First-principles data

## TiV2Mn [Immm, no. 71], (100)-oriented surface, film 5.8 angstroms in thickness
DFT (PBEsol) results
net magnetic moment μ: 0.60 μB per atom

## Fe2Co4SiGe3 [Pmm2]
DFT (PBEsol) results
net magnetic moment μ: 0.50 μB per atom

## HfCo6Ga5 [Cmmm], (010) surface, 6.1 Å film
HSE06 hybrid DFT results
net magnetic moment μ: 0.74 μB per atom

## Fe2Co3Ni2 [R3m], (11-20) surface, 6.2 Å film
DFT (PBEsol) results
net magnetic moment μ: 1.72 μB per atom

## manganese(II) oxide [P-62m, no. 189]
SOGGA11 results
net magnetic moment μ: 2.33 μB per atom

## Hf2CoNi6, (001) film, about 12 Å thick (on the ordered crystal's own axes), with Pd for the outermost Ni
HSE06 hybrid DFT results
net magnetic moment μ: 0.35 μB per atom

## RbAmO2F2 [R-3m, no. 166]
DFT (PBEsol) results
net magnetic moment μ: 0.67 μB per atom

## CrAu8 [I4/mmm, no. 139]
HSE06 hybrid DFT results
net magnetic moment μ: 0.52 μB per atom

## CoPt4Zn [P4/mmm, no. 123]
PBEsol+SOC results
net magnetic moment μ: 0.42 μB per atom

## DyAu2In [Fm-3m, no. 225], (110)-oriented surface, film 4.9 angstroms in thickness
HSE06 hybrid DFT results
net magnetic moment μ: 1.28 μB per atom

## LaFeGe3 [I4mm], (100) surface, 4.3 Å film
AM05 results
net magnetic moment μ: 0.47 μB per atom

## RbMnSe2 [I-4m2, no. 119], (100)-oriented surface, film 3.9 angstroms in thickness
DFT (PBEsol) results
net magnetic moment μ: 1.00 μB per atom

## LaYCo2 [Amm2, no. 38], (010)-oriented surface, film 4.0 angstroms in thickness
r2SCAN meta-GGA results
net magnetic moment μ: 0.51 μB per atom

## double perovskite Y2CoMnO6, (010)-oriented surface, film 8.3 angstroms in thickness
DFT (PBEsol) results
net magnetic moment μ: 0.46 μB per atom

## Mg2ZnNiO4 [Pm]
PBEsol+SOC results
net magnetic moment μ: 0.25 μB per atom

## VSnO2 [R-3m]
DFT (PBEsol) results
net magnetic moment μ: 0.47 μB per atom

## ZrTiI5Br [Cm, no. 8]
HSE12s results
remark: doubtful: the k-mesh, or the interpolation on it, may be too coarse
net magnetic moment μ: 0.25 μB per atom

## Co5InAl4 [P4/mmm], (101) surface, 11.1 Å film
DFT (PBEsol) results
net magnetic moment μ: 0.19 μB per atom

## MnFe5Al6 [Cmmm, no. 65], (010)-oriented surface, film 6.1 angstroms in thickness
DFT (PBEsol) results
net magnetic moment μ: 0.87 μB per atom

## FeCoPt2 [I4/mmm, no. 139]
r2SCAN meta-GGA results
net magnetic moment μ: 1.47 μB per atom

## CaLa2RhS2O4 [P-1, no. 2]
DFT (PBEsol) results
net magnetic moment μ: 0.07 μB per atom

## MgMn2Cl6 [C2/m, no. 12]
vdW-DF2 results
remark: not the ground state
net magnetic moment μ: 1.11 μB per atom

## TiVO4 [Pmma, no. 51], (110)-oriented surface, film 6.6 angstroms in thickness
HSE06 hybrid DFT results
net magnetic moment μ: 0.17 μB per atom

## Ba2SrFeO6 [I4/m, no. 87], (100)-oriented surface, film 11.8 angstroms in thickness
HSE06 hybrid DFT results
net magnetic moment μ: 0.40 μB per atom

## Hf4Mn2Fe3Co3 [P-1, no. 2]
DFT (PBEsol) results
net magnetic moment μ: 0.61 μB per atom

## Y2FeIrGa4 [Amm2], (010) surface, 8.4 Å film
r2SCAN meta-GGA results
remark: not the ground state
net magnetic moment μ: 0.35 μB per atom

## RbGdO2 [R-3m], (11-20) surface, 7.0 Å film
DFT-LDA results
net magnetic moment μ: 1.75 μB per atom

## Co7Ni2 [P-31m, no. 162]
DFT (PBEsol) results
net magnetic moment μ: 1.40 μB per atom

## Rb2K2BeAs2, slab model of the (11-20) surface, ≈8-Å-thick layer with the outermost Be substituted by Fe, indices in the ordered crystal's lattice basis
SOGGA results
net magnetic moment μ: 0.38 μB per atom

## MnFeCoNi [I-4m2, no. 119], (100)-oriented surface, film 6.9 angstroms in thickness
HSE06 hybrid DFT results
net magnetic moment μ: 2.42 μB per atom

## NdAlSiGe [P3m1]
DFT (PBEsol) results
net magnetic moment μ: 0.87 μB per atom

## RhCoZnSn [F-43m, no. 216], (110)-oriented surface, film 4.3 angstroms in thickness
r2SCAN meta-GGA results
net magnetic moment μ: 0.44 μB per atom